Simulation summary

## PdGeBi (space group C2/m)
PBEsol results
remark: without LO-TO splitting
highest Γ-point phonon frequency: 231 cm⁻¹

## Ba2P (space group Fd-3m)
PBEsol results
remark: without LO-TO splitting
highest Γ-point phonon frequency: 221 cm⁻¹

## La8Zn (space group I4/mmm)
PBEsol results
remark: without LO-TO splitting
highest Γ-point phonon frequency: 95 cm⁻¹

## CaMg₂Y₃ (space group No. 123)
PET-OMAD-S (machine-learned potential) results
remark: without LO-TO splitting
highest Γ-point phonon frequency: 235 cm⁻¹

## CsHgNaTe₂ (space group No. 119)
PBEsol results
remark: without LO-TO splitting
highest Γ-point phonon frequency: 198 cm⁻¹

## ordered InP₀.₇₅As₀.₂₅ (space group No. 156)
PET-MAD-S 1.6 (machine-learned potential) results
remark: without LO-TO splitting
highest Γ-point phonon frequency: 328 cm⁻¹

## BaPdZn₂ (space group No. 63)
PBEsol results
remark: without LO-TO splitting
highest Γ-point phonon frequency: 194 cm⁻¹

## Ca₂Cu₃Ge (space group No. 194)
PET-MAD-S 1.6 (machine-learned potential) results
remark: without LO-TO splitting
highest Γ-point phonon frequency: 227 cm⁻¹

## AgAlLaY (space group No. 216)
PBEsol results
remark: without LO-TO splitting
highest Γ-point phonon frequency: 211 cm⁻¹

## Y3Co2Ni (space group P4/mmm)
PBEsol results
remark: without LO-TO splitting
highest Γ-point phonon frequency: 201 cm⁻¹

## HfMnSb₂ (space group No. 164)
PBEsol results
remark: without LO-TO splitting
highest Γ-point phonon frequency: 219 cm⁻¹

## InGaS2 (space group P21/m)
PBEsol results
remark: without LO-TO splitting
highest Γ-point phonon frequency: 414 cm⁻¹

## BaGa₄Pd₂Rh (space group No. 166)
PBEsol results
remark: without LO-TO splitting
highest Γ-point phonon frequency: 199 cm⁻¹

## NbS₅V (space group No. 11)
rVV10 results
remark: without LO-TO splitting
highest Γ-point phonon frequency: 494 cm⁻¹

## Ru₂Ta₃W (space group No. 123)
PET-MAD-S 1.6 (machine-learned potential) results
remark: without LO-TO splitting
highest Γ-point phonon frequency: 188 cm⁻¹

## CdSe₂TeZn₂ (space group No. 156)
Stillinger-Weber (force field) results
remark: without LO-TO splitting
highest Γ-point phonon frequency: 314 cm⁻¹